Q: What does PET-OMAD-S (machine-learned potential) give for AlIrF6 (space group R-3)?
A: The Hill shear modulus is 36.28 GPa, the Young's modulus (Voigt–Reuss–Hill average) is 84.08 GPa, the max. Γ phonon freq. (computed cell) is 662.6 cm⁻¹, the alloy formation enthalpy from the R-3c parent compounds IrF$_{3}$ and AlF$_{3}$ is 52.97 meV per atom, the Poisson's ratio (Voigt–Reuss–Hill average) is 0.159 and the polycrystalline longitudinal sound velocity is 3.877 km s⁻¹.

Q: What does PET-OMat-S (machine-learned potential) give for NbTa$_{2}$Si$_{2}$ (space group No. 127)?
A: The Hill shear modulus is 93.67 GPa, the Young's modulus (Voigt–Reuss–Hill average) is 242.3 GPa, the elastic tensor component C$_{11}$ is 298.7 GPa, the elastic tensor component C$_{12}$ is 160.6 GPa, the elastic tensor component C$_{13}$ is 135.8 GPa and the elastic tensor component C$_{33}$ is 297.6 GPa.

Task: estimate the PET-OMat-S (machine-learned potential) result for Lu$_{4}$Se$_{3}$S$_{3}$ (space group No. 26).
Answer: Hill shear modulus 34.49 GPa, Young's modulus (Voigt–Reuss–Hill average) 88.56 GPa, Poisson's ratio (Voigt–Reuss–Hill average) 0.284, polycrystalline longitudinal sound velocity 3.840 km s⁻¹, transverse wave speed c$_{T}$ in a polycrystalline solid 2.110 km s⁻¹ and θ$_{D}$ from the mean sound velocity 249.4 K

Q: What does GFN1-xTB (tight binding) give for Pb$_{4}$GeTe$_{5}$ (space group No. 139)?
A: The Hill shear modulus is 44.71 GPa, the Young's modulus (Voigt–Reuss–Hill average) is 115.8 GPa, the elastic tensor component C$_{11}$ is 150.1 GPa, the elastic tensor component C$_{12}$ is 125.9 GPa, the elastic tensor component C$_{13}$ is -4.68 GPa and the elastic tensor component C$_{33}$ is 312.5 GPa.